Computed values

Calculations on the gas-phase reaction Ta(CH3)3Cl2 + PH3 → Ta(CH3)3(PH2)Cl + HCl with ωB97M-V//ωB97X-D3(BJ) (remark: this method missed its lab check on transition metals' reaction enthalpies) yield an enthalpy change of the reaction at 298 K of 144.3 kJ mol⁻¹, a reaction free energy ΔG at 100 °C and 1 bar of 142.4 kJ mol⁻¹, a reaction free energy ΔG at 200 °C and 1 bar of 141.0 kJ mol⁻¹, a reaction free energy ΔG at 300 °C and 1 bar of 139.2 kJ mol⁻¹ and a reaction free energy ΔG at 400 °C and 1 bar of 137.3 kJ mol⁻¹.

Calculations on a substitutional Re impurity at the Ga site in monoclinic Ga2O3 (6-coordinate Ga site, mean Ga–O bond length 2.00 Å, spin-only moments 1 μB (charge +3) and 2 μB (charge +2)) with DD-r²SCAN (remark: the carrier changes its orbital on the way; from an extrapolated curve; such barriers missed their lab check, and real ones can be far lower) yield a classical barrier for electron capture at charge state +3 (configuration-coordinate diagram) of 2.01 eV.